Simulation summary

* OH-terminated amorphous HfO₂ (6.7 OH nm⁻²), (cyclopentadienyl)tris(dimethylamido)hafnium adsorbed on a full inhibitor layer of butanoic acid (bound by nPrCOOH + OH* → C4H7O2* + H2O; 5.0 per nm²), 1.19 nm² periodic slab model: optB88-vdW//r2SCAN+rVV10 (remark: not checked against measurements; one patch of a glass that a learned potential made) molecular adsorption energy (negative if bound) -1.07 eV
* zinc-blende AlAs (space group F-43m), interstitial K: DD-RSH-CAM (remark: a lower state may be missing; this method missed its lab check) highest stable charge 1 e, lowest stable charge 0.00 e
* NEt3 adsorbed on bare Cu2O(111), coverage 0.81 × 10¹⁴ cm⁻², molecular state: r2SCAN+rVV10 adsorption energy (negative if bound) -1.80 eV
* amorphous InGaZnO4 of low density (5.24 g/cm³), O atom (bonded to 1 In, 1 Ga and 2 Zn at 1.91 to 2.17 Å), defect-free, quenched sample 6: LAK on r2SCAN geometries (remark: such values missed their lab check; a learned potential made the glass; the sign means little, as η is near 1) quadrupole coupling C_Q of ¹⁷O 2.59 MHz
* α-quartz SiO2 (space group P3221), P on Si's site: DD-RSH-CAM (remark: the host's gap may be too wide; this method missed its lab check) transition level above valence band (+1/-1) 8.21 eV, transition level below conduction band (+1/-1) 2.71 eV
* amorphous In-Ga-Zn oxide (In:Ga:Zn = 1:1:4), Zn atom (bonded to 5 O at 1.94 to 2.46 Å), defect-free, quenched sample 4: LAK on r2SCAN geometries (remark: such values missed their lab check; a learned potential made the glass) quadrupole coupling C_Q of ⁶⁷Zn -23.8 MHz
* RuCp2 adsorbed on Si(100)-(2×1), with one Cl on each dimer atom, coverage 0.85 per nm², intact: RPBE-D3//r2SCAN+rVV10 (remark: not checked against measurements) adsorption energy (negative if bound) -0.47 eV
* polar o-phase of Hf₀.₇₅Zr₀.₂₅O₂ (Pca2₁), zero stress, one Hf₂₄Zr₈O₆₄ special quasirandom structure (SQS): DFT (r2SCAN) (remark: not checked against measurements) Hill bulk modulus 219 GPa, Hill shear modulus 116 GPa
* aqueous-phase reaction of F⁻ with the gallium silicate model cluster Si(OH)₃–OGa(OH)₂(H₂O) that breaks the Si–O bond, associative attack at 1 molar etchant, with 3 more water molecules included explicitly: LC-ωPBE-D3(BJ)/SMD//B3LYP-D4 (remark: this method missed its lab check; includes the metal's uptake of water; the metal may hold too few waters; forms with a further bridge, which can be much lower, were left out) Gibbs energy of the reactant complex relative to the separated reactants (25 °C) -11.5 kJ/mol, Gibbs energy of the first transition state relative to the separated reactants (Si-F forms, 25 °C) 60.4 kJ/mol, Gibbs energy of the intermediate relative to the separated reactants (adduct, 25 °C) 9.0 kJ/mol, Gibbs energy of the second transition state relative to the separated reactants (Si-O breaks, 25 °C) 22.1 kJ/mol, Gibbs energy of the product complex relative to the separated reactants (25 °C) -3.8 kJ/mol
* gaseous Ta(NEtMe)3, name: tris(ethylmethylamido)tantalum: ωB97M-V without VV10//ωB97X-D3(BJ) (remark: not checked against measurements) mean static electronic polarizability 30.1 Å³
* amorphous In-Ga-Zn oxide (In:Ga:Zn = 4:1:1), Zn atom (bonded to 4 O at 1.91 to 2.13 Å), defect-free, quenched sample 4: HSE06 on r2SCAN geometries (remark: such values missed their lab check; a learned potential made the glass) quadrupole coupling C_Q of ⁶⁷Zn -27.9 MHz
* reaction Ti(N(CH3)2)2* → Ti(N(CH3)2)* + N(CH3)2* on Al-terminated γ-TiAl(110): r2SCAN+rVV10//rev-vdW-DF2 (remark: this method puts whole depositions too far uphill; the energy of spin polarization is rev-vdW-DF2's; the slab's lower magnetic state isn't used) reaction energy (each species adsorbed separately) 0.85 eV